orthorhombic Rh2Sn (No. 62) by r2SCAN -> calculated Eg (with SOC) 0.00 eV
CrPdAl2 (P4/mmm) by r2SCAN -> first-neighbor distance r(Pd–Al) 2.63 angstrom, first-neighbor distance r(Cr–Al) 2.68 angstrom